Mn2RuPt in I4/mmm
functional: r2SCAN
density: 12.20 g cm⁻³
cohesive energy per atom: 5.00 eV/atom
density of states at the Fermi level: 0.655 per eV per atom